Simulation summary

| formula | space group | functional | magnetisation [T] | spin polarisation at Fermi level [%] |
|---|---|---|---|---|
| VIr2Pd | Amm2 | r2SCAN | 0.022 | 11 |